Simulation summary

Formula	Symmetry	Case	experimental value	Functional	Remark	Enthalpy of formation [eV per atom]
SnTi2O6	#162	-	-	DFT-LDA	doubtful: it includes the strain energy of another functional's geometry	-2.86
VTiS3	#11	-	-	DFT (PBEsol)	-	-1.32
Pb2SnS3	Imm2	-	-	PET-OMat-S (machine-learned potential)	-	-0.51
Ga2Cu3Au6	#2	-	-	DFT (PBEsol)	-	-0.10
IrBaO5	#2	-	-	MS-PBEl	doubtful: it includes the strain energy of another functional's geometry	-1.06
InAuTe2	#4	-	-	PET-MAD-S 1.6+D3(BJ) (machine-learned potential)	-	-0.24
Sc2Pd2Pb	P4/mbm	-	-	DFT (r2SCAN)	-	-0.84
K3NaAg2SbBi	#6	-	-	SevenNet-l3i5 (machine-learned potential)	-	-0.37
Al3Rh2Nb	#123	-	-	DFT (PBEsol)	-	-0.82
GaCo2Y2	#127	-	-	PET-OMat-S (machine-learned potential)	-	-0.33
GaSeF	Pnnm	sheet, 1 layer	-	SevenNet-l3i5+D3(BJ) (machine-learned potential)	-	-1.36
Ir4Sb4SeS3	#146	-	-	DFT (r2SCAN)	-	-0.58
GaCuTeS	#9	-	-	WC	doubtful: it includes the strain energy of another functional's geometry	-0.40
Cu2Pd5Ti	#139	-	-	DFT (PBEsol)	-	-0.40
Au5Pd4Sc	#2	-	-	MACE-MPA-0 (machine-learned potential)	-	-0.38
Al4InPt3Ca2	#115	-	-	rev-vdW-DF2	doubtful: it includes the strain energy of another functional's geometry	-0.82
Al4Ti3O12	R-3	-	-	MS1	doubtful: it includes the strain energy of another functional's geometry	-3.14
zirconium titanate	#31	-	ZrTiO4 (Pbcn): formation enthalpy -3.4964 eV/atom (298 K)	hybrid DFT (HSE06)	-	-3.32
ZnCaBa4	#123	-	-	r2SCAN+rVV10	doubtful: it includes the strain energy of another functional's geometry	-0.04
Hf11TiN16	Pm	-	-	DFT (PBEsol)	-	-1.71
BiSr3O6	#148	-	-	DFT (r2SCAN)	-	-2.15
Hf2PSe2	#166	2D slab, 1 monolayer	-	HSE06+D3(BJ)	doubtful: it includes the strain energy of another functional's geometry	-1.40
Ag6Pd7	#166	-	-	DFT (r2SCAN)	-	0.01
Ta5Rh4Pt	P4/mmm	-	-	DFT (PBEsol)	-	-0.52